Computed values

InBiO<sub>4</sub> in Cmmm, orthorhombic / DFT-r2SCAN / λ (r2SCAN, electron doping of 0.05 e/atom) 0.296 / r2SCAN logarithmically averaged phonon energy ħω_log with 0.05 added electrons per atom 38.0 meV / r2SCAN-based critical temperature for superconductivity in anisotropic theory under n-type doping of 0.05 electrons per atom 0.2 K / r2SCAN superconducting transition temperature at a doping of 0.05 electrons per atom 0.2 K
InScS<sub>3</sub> in Cmc2<sub>1</sub>, orthorhombic / DFT-r2SCAN / λ (r2SCAN, electron doping of 0.05 e/atom) 0.42 / r2SCAN logarithmically averaged phonon energy ħω_log with 0.05 added electrons per atom 13.4 meV / r2SCAN-based critical temperature for superconductivity in anisotropic theory under n-type doping of 0.05 electrons per atom 0.6 K / r2SCAN superconducting transition temperature at a doping of 0.05 electrons per atom 0.6 K
GaCdON in Pca2<sub>1</sub>, orthorhombic / DFT-r2SCAN / λ (r2SCAN, electron doping of 0.05 e/atom) 0.275 / r2SCAN logarithmically averaged phonon energy ħω_log with 0.05 added electrons per atom 21.6 meV / r2SCAN-based critical temperature for superconductivity in anisotropic theory under n-type doping of 0.05 electrons per atom 0.0 K / r2SCAN superconducting transition temperature at a doping of 0.05 electrons per atom 0.0 K
SnSb<sub>2</sub>Te<sub>4</sub> in R-3m, rhombohedral / DFT-r2SCAN / λ (r2SCAN, electron doping of 0.05 e/atom) 0.76 / r2SCAN logarithmically averaged phonon energy ħω_log with 0.05 added electrons per atom 7.6 meV / r2SCAN-based critical temperature for superconductivity in anisotropic theory under n-type doping of 0.05 electrons per atom 3.8 K / r2SCAN superconducting transition temperature at a doping of 0.05 electrons per atom 3.6 K
Si<sub>2</sub>Se in Cmcm, orthorhombic / DFT-r2SCAN / λ (r2SCAN, electron doping of 0.05 e/atom) 0.39 / r2SCAN logarithmically averaged phonon energy ħω_log with 0.05 added electrons per atom 17.6 meV / r2SCAN-based critical temperature for superconductivity in anisotropic theory under n-type doping of 0.05 electrons per atom 0.6 K / r2SCAN superconducting transition temperature at a doping of 0.05 electrons per atom 0.6 K
ordered Bi<sub>2</sub>Te<sub>1.5</sub>S<sub>1.5</sub> in R3m, rhombohedral / DFT-r2SCAN / λ (r2SCAN, electron doping of 0.05 e/atom) 0.48 / r2SCAN logarithmically averaged phonon energy ħω_log with 0.05 added electrons per atom 6.8 meV / r2SCAN-based critical temperature for superconductivity in anisotropic theory under n-type doping of 0.05 electrons per atom 0.7 K / r2SCAN superconducting transition temperature at a doping of 0.05 electrons per atom 0.6 K
orthorhombic dicalcium silicide in Pnma, orthorhombic / DFT-r2SCAN / λ (r2SCAN, electron doping of 0.05 e/atom) 0.18 / r2SCAN logarithmically averaged phonon energy ħω_log with 0.05 added electrons per atom 15.6 meV / r2SCAN-based critical temperature for superconductivity in anisotropic theory under n-type doping of 0.05 electrons per atom 0.0 K / r2SCAN superconducting transition temperature at a doping of 0.05 electrons per atom 0.0 K
bismuth sulfide in Pnma, orthorhombic / DFT-r2SCAN / λ (r2SCAN, electron doping of 0.05 e/atom) 0.98 / r2SCAN logarithmically averaged phonon energy ħω_log with 0.05 added electrons per atom 8.1 meV / r2SCAN-based critical temperature for superconductivity in anisotropic theory under n-type doping of 0.05 electrons per atom 6.2 K / r2SCAN superconducting transition temperature at a doping of 0.05 electrons per atom 6.0 K